First-principles data

| Formula | Symmetry | Method | Remark | Theoretical band-gap energy [eV] |
|---|---|---|---|---|
| YAgSeS | P2₁, monoclinic | HSE06 hybrid DFT | - | 1.94 |
| ZrTi₂Ni₄Sb₄ (zirconium titanium nickel antimonide) | I-42m, tetragonal | HSE06 hybrid DFT | - | 0.94 |
| TlBaMoF₆ (thallium barium molybdenum fluoride) | P-31c, trigonal | HSE06 hybrid DFT | - | 2.81 |
| ZnMnTiS₄ (zinc manganese titanium sulfide) | Imma, orthorhombic | HSE06 hybrid DFT | - | 0.00 |
| tetragonal NGW | I-4, tetragonal | HSE06 hybrid DFT | - | 5.43 |
| Tl₂CuAuSe₄ (thallium copper gold selenide) | I-4, tetragonal | HSE06 hybrid DFT | - | 0.00 |
| GaI₂Cl | P-1, triclinic | HSE06 hybrid DFT | - | 3.20 |
| BaMgFeF₇ (barium magnesium iron fluoride) | P2₁/c, monoclinic | r2SCAN+U | - | 3.95 |
| Sr₆BiO₈ (strontium bismuth oxide) | Fm-3m, cubic | HSE06 hybrid DFT | - | 0.00 |
| Cs3MoF6 | I4/mmm | r2SCAN+U | - | 3.11 |
| KVOBr₄ | C2, monoclinic | HSE06 hybrid DFT | - | 1.89 |
| monocalcium silicate (CaSiO₃) | Imma, orthorhombic | HSE06 hybrid DFT | - | 5.99 |
| RbKCdO₂ (rubidium potassium cadmium oxide) | I4mm, tetragonal | r2SCAN meta-GGA | - | 2.08 |
| Ba₄Ge₂Te₅Se₃ | P1, triclinic | HSE06 hybrid DFT | - | 1.46 |
| Rb2SiTe3 | C2/m | HSE06 hybrid DFT | - | 1.55 |
| Li₇TaO₆ (lithium tantalum oxide) | R3, rhombohedral | HSE06 hybrid DFT | - | 6.13 |
| Na₂CuFeO₄ (sodium copper iron oxide) | P2/m, monoclinic | HSE06 hybrid DFT | - | 1.80 |
| Mg-Rh-Zn compound Mg₂Rh₉Zn | P4/mmm, tetragonal | r2SCAN meta-GGA | - | 0.00 |
| TlCdMoF₇ (thallium cadmium molybdenum fluoride) | Cmcm, orthorhombic | HSE06 hybrid DFT | - | 3.74 |
| RbAgCl₂ (rubidium silver chloride) | Cmcm, orthorhombic | r2SCAN+rVV10 | - | 2.61 |
| Ca₂FeN₂ (calcium iron nitride) | C2/m, monoclinic | GW (G₀W₀@r2SCAN) | - | 1.28 |
| Sr-Ca-Ag-Bi compound SrCaAgBi | F-43m, cubic | r2SCAN+rVV10 | - | 0.09 |
| Ca-Cu-In compound Ca₃Cu₂In₉ | Immm, orthorhombic | r2SCAN meta-GGA | - | 0.00 |
| Ra₂SmBiO₆ (radium samarium bismuth oxide) | Fm-3m, cubic | HSE06 hybrid DFT | 4f levels left out | 3.70 |
| Na₂Co(CO₃)(SO₄) | P2₁, monoclinic | HSE06 hybrid DFT | - | 4.55 |
| Mg-Ag-In compound Mg₅AgIn₂ | Imm2, orthorhombic | r2SCAN meta-GGA | - | 0.00 |
| Ca3SbN | Pm-3m | HSE06 hybrid DFT | - | 1.10 |
| strontium magnesium tetrafluoride (SrMgF₄) | Cmcm, orthorhombic | HSE06 hybrid DFT | - | 8.69 |
| TlFeVSe₃ (thallium iron vanadium selenide) | P2₁/m, monoclinic | HSE06 hybrid DFT | - | 0.78 |
| AgCuAl₂Te₄ (silver copper aluminum telluride) | I-42m, tetragonal | HSE06 hybrid DFT | - | 1.50 |
| C24H18Cl2N2PdS2 | P-1 | HSE06 hybrid DFT | - | 1.97 |
| BaAl₂Se₄ (barium aluminum selenide) | I4/m, tetragonal | HSE06 hybrid DFT | - | 3.55 |